First-principles data

## otherwise H-covered Si(111), reaction GeH4(g) → GeH3* + H* (dissociative adsorption) at two neighbouring top atoms (bare Si and bare Si), 1.15 nm² cell
transition-state theory on r²SCAN+rVV10 results
remark: this method missed its lab check on barriers
common logarithm of the barrier-crossing frequency per free site, in s⁻¹, from the gas at 1 Torr and 400 °C: 3.1
common logarithm of the barrier-crossing frequency per free site, in s⁻¹, from the gas at 1 Torr and 600 °C: 3.1
common logarithm of the barrier-crossing frequency per free site, in s⁻¹, from the gas at 1 Torr and 800 °C: 3.2
common logarithm of the barrier-crossing frequency per free site, in s⁻¹, from the gas at 1 Torr and 1000 °C: 3.2